Simulation summary

amorphous Si40C44H60 (SiC:H, [H] = 42 at.%), reaction Si-CH3 + H2O → Si-OH + CH4 of one molecule with one Si-CH3 bond, at one representative 1.88 Å Si–C bond, attacked Si coordinated by 1 H and 3 C, leaving C by 3 H and 1 Si at 109°, 111° and 115° to that bond by transition-state theory on r2SCAN+rVV10 (remark: not checked against measurements; the glass is a bond-switching model; no tunnelling or back reaction) → log10 of the prefactor in s⁻¹ (including the zero-point term, 900 °C) 12.7
a-SiN:H with 20 at.% H (Si44N62H26 model), reaction Si-H + NH3 → Si-NH2 + H2 of one molecule with one Si-H bond, cleavage of one 1.48 Å bond chosen for a low-lying transition state, the Si under attack having one H neighbor at 1.48 Å and three N at 1.72, 1.73 and 1.75 Å, the leaving H bonded to 1 Si by transition-state theory on r2SCAN+rVV10 (remark: not checked against measurements; the glass is a bond-switching model; the highest of 2 saddles; rough, as the saddle's unstable mode wasn't resolved; no tunnelling or back reaction) → log10 of the prefactor in s⁻¹ (including the zero-point term, 900 °C) 12.6
porous OSG (SiCOH) network of composition Si27C18O45H54 with three Si atoms for every two methyl groups, reaction Si-O + H2O → Si-OH + H-O of one molecule with one Si-O bond, one representative site, d(Si–O) = 1.63 Å, ∠Si–O–Si = 133°, attacked Si bound to 3 O + 1 C, leaving O to 2 Si by transition-state theory on r2SCAN+rVV10 (remark: not checked against measurements; the glass is a bond-switching model; no tunnelling or back reaction) → log10 of the prefactor in s⁻¹ (including the zero-point term, 900 °C) 12.0
bond-switch-generated a-SiO2 of normal density, reaction Si-O + NH3 → Si-NH2 + H-O of one molecule with one Si-O bond, for cleavage of one 1.63 Å bond selected for a low transition-state energy, where the attacked Si has 4 O neighbors and the departing O has 2 Si neighbors, with an Si–O–Si angle of 131° by transition-state theory on r2SCAN+rVV10 (remark: not checked against measurements; the glass is a bond-switching model; no tunnelling or back reaction) → log10 of the prefactor in s⁻¹ (including the zero-point term, 25 °C) 13.5, log10 of the rate constant in s⁻¹ (once the molecule is beside the bond, 400 °C) 5.1, log10 of the rate per bond in s⁻¹ (in equilibrium with the gas at 1 bar, 400 °C) 0.6, log10 of the prefactor in s⁻¹ (including the zero-point term, 400 °C) 12.9, log10 of the rate constant in s⁻¹ (once the molecule is beside the bond, 900 °C) 8.3, log10 of the rate per bond in s⁻¹ (in equilibrium with the gas at 1 bar, 900 °C) 2.5
hydrogenated amorphous silicon carbonitride (SiCN:H) with 39% H (modelled as Si36N22C28H54), reaction Si-CH3 + HCl → Si-Cl + CH4 of one molecule with one Si-CH3 bond, at one 1.87 Å bond picked as typical, with the attacked Si bonded to 1 H and 3 C, and the leaving C to 3 H and 1 Si at angles of 105°, 113° and 114° to the bond by transition-state theory on r2SCAN+rVV10 (remark: not checked against measurements; the glass is a bond-switching model; the highest of 2 saddles; a higher saddle may lie on the way; no tunnelling or back reaction) → log10 of the prefactor in s⁻¹ (including the zero-point term, 25 °C) 13.4, log10 of the rate constant in s⁻¹ (once the molecule is beside the bond, 400 °C) 1.3, log10 of the rate per bond in s⁻¹ (in equilibrium with the gas at 1 bar, 400 °C) -1.6, log10 of the prefactor in s⁻¹ (including the zero-point term, 400 °C) 13.3, log10 of the rate constant in s⁻¹ (once the molecule is beside the bond, 900 °C) 6.4, log10 of the rate per bond in s⁻¹ (in equilibrium with the gas at 1 bar, 900 °C) 1.8
low-k organosilicate glass (SiCOH) with a 1:1 CH3:Si ratio (Si22C22O33H66 supercell), reaction Si-O + HBr → Si-Br + H-O of one molecule with one Si-O bond, one representative site, d(Si–O) = 1.63 Å, ∠Si–O–Si = 130°, attacked Si bound to 3 O + 1 C, leaving O to 2 Si by transition-state theory on r2SCAN+rVV10 (remark: not checked against measurements; the glass is a bond-switching model; rough, as the saddle's unstable mode wasn't resolved; no tunnelling or back reaction) → log10 of the prefactor in s⁻¹ (including the zero-point term, 900 °C) 11.8
phosphosilicate glass with one P to eight Si (modelled as Si32P4O74), reaction Si-O + NH3 → Si-NH2 + H-O of one molecule with one Si-O bond, at one 1.6 Å bond picked as typical, with the attacked Si bonded to 4 O, and the leaving O to 2 Si at an angle of 161° to the bond by transition-state theory on r2SCAN+rVV10 (remark: not checked against measurements; the glass is a bond-switching model; the attacked bond doesn't fully break; no tunnelling or back reaction) → log10 of the prefactor in s⁻¹ (including the zero-point term, 900 °C) 10.4
carbon-doped oxide (SiCOH) with one CH3 for every three Si (amorphous Si30C10O55H30 model), reaction Si-CH3 + H2O → Si-OH + CH4 of one molecule with one Si-CH3 bond, at one 1.83 Å bond picked as typical, with the attacked Si bonded to O at 1.61, O at 1.63, O at 1.65 and C at 1.83 Å, and the leaving C to 3 H and 1 Si at angles of 110°, 111° and 112° to the bond by transition-state theory on r2SCAN+rVV10 (remark: not checked against measurements; the glass is a bond-switching model; no tunnelling or back reaction) → log10 of the prefactor in s⁻¹ (including the zero-point term, 900 °C) 11.3
BPSG oxide with atomic ratios B/Si = 3/14 and P/Si = 2/14 (simulation cell Si28B6P4O75), reaction B-O + NH3 → B-NH2 + H-O of one molecule with one B-O bond, one site chosen for a low-lying TS, bond length 1.37 Å, attacked B neighbors: 3 O, leaving O neighbors: 1 B + 1 Si, B–O–Si angle: 144° by transition-state theory on r2SCAN+rVV10 (remark: not checked against measurements; the glass is a bond-switching model; other bonds change too; the highest of 3 saddles; rough, as the saddle's unstable mode wasn't resolved; no tunnelling or back reaction) → log10 of the prefactor in s⁻¹ (including the zero-point term, 900 °C) 12.8
FSG dielectric (SiOF) with [F] = 7 at.% (Si36F8O68), reaction Si-F + H2O → Si-OH + HF of one molecule with one Si-F bond, single 1.58 Å bond chosen as typical, d(Si–F) = 1.58 Å and d(Si–O) = 1.60, 1.62, 1.62 Å at the attacked Si, leaving F coordinated to 1 Si by transition-state theory on r2SCAN+rVV10 (remark: not checked against measurements; the glass is a bond-switching model; no tunnelling or back reaction) → log10 of the prefactor in s⁻¹ (including the zero-point term, 25 °C) 12.6, log10 of the rate constant in s⁻¹ (once the molecule is beside the bond, 400 °C) 1.8, log10 of the rate per bond in s⁻¹ (in equilibrium with the gas at 1 bar, 400 °C) -1.4, log10 of the prefactor in s⁻¹ (including the zero-point term, 400 °C) 11.7, log10 of the rate constant in s⁻¹ (once the molecule is beside the bond, 900 °C) 5.7, log10 of the rate per bond in s⁻¹ (in equilibrium with the gas at 1 bar, 900 °C) 1.6
H-free amorphous silicon oxycarbide with 9 at.% C (Si42C10O64 model), reaction Si-C + NH3 → Si-NH2 + H-C of one molecule with one Si-C bond, attack at Si with 3 O and 1 C nearest neighbors, breaking a typical 1.89 Å bond to C, which has 4 Si neighbors and bond angles of 107°, 114° and 117° with that bond by transition-state theory on r2SCAN+rVV10 (remark: not checked against measurements; the glass is a bond-switching model; other bonds change too; includes the molecule's move from another atom, where it may react more easily; no tunnelling or back reaction) → log10 of the prefactor in s⁻¹ (including the zero-point term, 25 °C) 14.7, log10 of the rate constant in s⁻¹ (once the molecule is beside the bond, 400 °C) -7.6, log10 of the prefactor in s⁻¹ (including the zero-point term, 400 °C) 13.7, log10 of the rate constant in s⁻¹ (once the molecule is beside the bond, 900 °C) 1.2, log10 of the prefactor in s⁻¹ (including the zero-point term, 900 °C) 13.5
organosilicate glass (SiCOH) with 25% of its bridges as Si-CH2-Si (Si32C16O48H32 model), reaction Si-O + H2 → Si-H + H-O of one molecule with one Si-O bond, scission of one 1.62 Å bond chosen for its low-energy product, with 4 O around the attacked silicon and 2 Si subtending 162° at the leaving oxygen by transition-state theory on r2SCAN+rVV10 (remark: not checked against measurements; the glass is a bond-switching model; no tunnelling or back reaction) → log10 of the prefactor in s⁻¹ (including the zero-point term, 25 °C) 10.4, log10 of the rate constant in s⁻¹ (once the molecule is beside the bond, 400 °C) -8.1, log10 of the rate per bond in s⁻¹ (in equilibrium with the gas at 1 bar, 400 °C) -11.6, log10 of the prefactor in s⁻¹ (including the zero-point term, 400 °C) 10.2, log10 of the rate constant in s⁻¹ (once the molecule is beside the bond, 900 °C) -0.4, log10 of the rate per bond in s⁻¹ (in equilibrium with the gas at 1 bar, 900 °C) -3.8